Formula, System, Theory, Remark, Decadic logarithm of the uptake rate ratio r(Mo(110))/r(Si3N4) at 250 °C, Decadic logarithm of the uptake rate ratio r(Mo(110))/r(Si3N4) at 350 °C
pristine Mo(110) compared with an amorphous Si3N4 surface carrying 4.3 NH2 and 4.3 NH groups per nm², "initial uptake of bis(acetylacetonato)dioxomolybdenum after the inhibitor bis(dimethylamino)dimethylsilane (100 Pa; a full layer wherever it stays), precursor pressure at the surface 10 Pa", transition-state theory on optB88-vdW//r2SCAN+rVV10 (no better than guessing on published processes), "r2SCAN+rVV10 missed its lab check on sticking probabilities; first steps on ideal surfaces, not a film's selectivity; one patch of a glass that a learned potential made; the slab has a lower form; this approach missed its lab check on selectivity; uptake on Mo(110) may be too high; uptake on Si3N4 may be too low", -4.0, -3.8